Simulation summary

We ran r2SCAN + transition-state theory on interstitial H in amorphous InGaZnO4 of low density (5.24 g/cm³) (168-atom sample no. 2) (remark: a learned potential made the glass; the activation energy is too high, to judge by measurements) and found that its log10(D [cm²/s]) (q = +1, T = 100 °C) is -14.2, its log10(D [cm²/s]) (q = +1, T = 200 °C) is -11.8, its log10(D [cm²/s]) (q = +1, T = 300 °C) is -10.3 and its log10(D [cm²/s]) (q = +1, T = 400 °C) is -9.2.